According to evGW@r2SCAN, SbGa3Se6 (space group P2_1/m, No. 11) (on the lattice of SbAs3Se6) has a computed bandgap energy of 1.6 eV. At the SevenNet-0 (machine-learned potential) level, La2Cu4GeSb3 (space group P-4m2, No. 115) (remark: without LO-TO splitting) shows a highest optical phonon frequency at Γ of 197 1/cm. At the r2SCAN+D3(BJ) level, PtV2S6 (space group C2/m) (at 1.5 GPa) shows a longest V bond length in the first coordination shell of 2.467 Å and a relative change in volume ΔV/V0 of -3.104 %. According to MACE-MPA-0 (machine-learned potential), VCu6In (space group P4/mmm, No. 123) (remark: not the ground state) has an atomic volume of 14 Å³ per atom.